First-principles data

PBE+D3(BJ) predicts that VSnS2Se2 [P3m1] has an atomic volume of 21.4 Å3/atom.